At the rev-vdW-DF2//r2SCAN+rVV10 level, the etch step (*O)(*Si)(*SiF)SiF + HF(g) → (*O)(*SiF)SiF2 + *SiH (HF breaking the Si-Si back bond; O inserted in one of its back bonds) on F/Si(100)-(2×1) with F-Si-Si-F dimers (1.18 nm² cell) (remark: r2SCAN+rVV10 missed its lab check on barriers) shows an activation energy E_a with respect to the adsorbed reactant state of 1.47 eV, a relative TS energy (separated reactants = 0) of 1.09 eV and a reverse barrier height of 2.37 eV.

At the optB88-vdW//r2SCAN+rVV10 level, the reaction SiMe3(NMe2) → C5H14NSi* + H* (by C-H scission; SiMe3(NMe2) = (dimethylamino)trimethylsilane) on bare cobalt(0001) (0.84 nm² cell) (remark: r2SCAN+rVV10 missed its lab check on barriers) shows a reaction barrier from the adsorbed state of 0.62 eV and an E_TS − E(separated reactants) of -0.35 eV.

At the rev-vdW-DF2//r2SCAN+rVV10 level, the reaction O-H* + PCl3 → O-PCl2* + HCl on methyl-functionalized amorphous SiO2 (model of SiOCH) with 2.8 Si-CH3/nm² and 1.4 OH/nm² (1.45 nm² cell) (remark: r2SCAN+rVV10 missed its lab check on barriers; one patch of a glass that a learned potential made; the slab may have a lower form) shows a reaction barrier from the adsorbed state of 1.32 eV and an E_TS − E(separated reactants) of 0.84 eV.

According to HSE06-D3(BJ)//r2SCAN+rVV10, the reaction SiH2Cl2(g) → SiHCl2* + H* (dissociative adsorption) at neighbouring atoms of two dimers in one row (bare Ge and bare Ge) on clean Si(001)-(2×1) (2.36 nm² cell) (remark: r2SCAN+rVV10 missed its lab check on barriers; a state with two lone dangling bonds may have a lower, spin-polarized form) has an energy barrier measured from the adsorbed state of 0.52 eV, a saddle-point energy relative to the separated reactants of -0.08 eV, an activation energy of the reverse reaction of 1.69 eV and an E_a,overall (largest energy increase from any state to a later one) of 0.52 eV.

According to ωB97M-V//r2SCAN+rVV10, the reaction C5HF6O2* + H2 → Hhfac + H* at a full inhibitor layer of hexafluoroacetylacetone (enol) (bound by Hhfac + NH2* → C5HO2F6* + NH3; 1.7 per nm²) on amorphous Si3N4 surface with 4.3 NH2 nm⁻² and 4.3 NH nm⁻² (1.16 nm² cell) (remark: r2SCAN+rVV10 missed its lab check on layers' densities and losses; its edge-sharing tetrahedra may be unusually reactive; one patch of a glass that a learned potential made; the slab has a lower form) has a reaction barrier from the adsorbed state of 2.29 eV, an E_TS − E(separated reactants) of 2.22 eV, a ΔE_rxn (separated reactants → adsorbed products) of 0.63 eV, an overall energy change of reaction from isolated reactants to isolated products of 1.39 eV and a product desorption energy of 0.76 eV.

According to ωB97M-V//r2SCAN+rVV10, the reaction phenol → OPh* + H* (by O-H scission) on a-Al2O3 slab with 7.2 surface OH per nm² (1.11 nm² cell) (remark: r2SCAN+rVV10 missed its lab check on barriers; a lower path may exist; includes a surface proton's move; one patch of a glass that a learned potential made; the slab has a lower form) has a reaction barrier from the adsorbed state of 0.86 eV.

According to ωB97M-V//r2SCAN+rVV10, the etch step *Hf + *OH + HF(g) → *Hf-F + H2O(g) (HF turning OH into H2O; once the site has reacted with 1 HF) on bare amorphous HfO2 (1.19 nm² cell) (remark: not checked against measurements; one patch of a glass that a learned potential made) has an energy barrier from the adsorbed state of 0.27 eV, a transition-state energy vs. reactants at infinite separation of -0.21 eV, an energy barrier of the back reaction from the adsorbed products of 0.24 eV and an effective barrier including desorption, defined as the largest rise from any state to a later state of 0.40 eV.

At the RPBE//r2SCAN+rVV10 level, the reaction Al(iBu)3 → Al(iBu)2* + iBu* (Al(iBu)3 = triisobutylaluminium) on bare tungsten(110) (1.48 nm² cell) (remark: r2SCAN+rVV10 missed its lab check on barriers) shows a reaction barrier from the adsorbed state of -0.05 eV and an E_TS − E(separated reactants) of -0.06 eV.